Q: What does r2SCAN give for beryllium on the aluminum site (BeAl) in zinc-blende AlAs in F4̄3m (q = -1)?
A: The interatomic separation r(Be-As) for the 4 As atoms closest to Be is 2.31 Å and the spring constant along the Be–As axis for each of the 4 nearest As atoms is 3.4 eV/Å².

Q: What does r2SCAN+rVV10 give for a Cl atom (bonded to Zn, and to Cu of the surface; one of 2 alike) of intact adsorbed ZnCl2 on bare Cu(111) slab (adsorption density 1.14 nm⁻²) (remark: at best metastable, as a reacted form is lower)?
A: The r(Cl-Zn) is 2.30 Å, the Cl–Cu(surf) bond length is 2.42 Å and the vertical distance above the highest heavy atom of the adsorbate-free surface is 2.5 Å.